Simulation summary

When BaSrCa2P2O (I4mm) (-1% uniaxial strain along [001]) is calculated with DFT (PBEsol) (remark: without LO-TO splitting), the highest zone-center phonon is 381 cm⁻¹.
We ran DFT (r2SCAN) on wurtzite-derived Mg2PN3 (+2% biaxial strain in the (100) plane) (remark: without LO-TO splitting) and found that its highest zone-center phonon is 993 cm⁻¹.